Computed values

optB88-vdW//r2SCAN+rVV10 predicts that the reaction O-[C3H9Si]* + Si2Cl6 → O-Si(SiCl3)Cl2* + [C3H9Si]Cl at a full inhibitor layer of (dimethylamino)trimethylsilane (bound by SiMe3(NMe2) + H* → SiC3H9* + C2H7N; 0.7 per nm²) on methylated amorphous SiO2 with 2.8 Si-CH3/nm² and 1.4 OH/nm² (model of SiOCH) (1.45 nm² surface unit cell) (remark: not checked against measurements; an unconfirmed saddle; one patch of a glass that a learned potential made; the slab may have a lower form) has a ΔE‡ relative to the separated reactants of 1.71 eV and an activation barrier from the adsorbed state of 2.43 eV.